First-principles data

* BiSbTe3 (#10), substitutional Pd impurity at the Bi site, chemically ordered alloy: r2SCAN+rVV10 nearest-neighbor Pd-Te distance (charge state 0) 2.73 angstrom, displacement of Pd from the lattice site in charge state 0 0.28 angstrom, nearest-neighbor Pd-Te distance (charge state -1) 2.70 angstrom, displacement of Pd from the lattice site in charge state -1 0.24 angstrom, nearest-neighbor Pd-Te distance (charge state -3) 2.61 angstrom, displacement of Pd from the lattice site in charge state -3 1.71 angstrom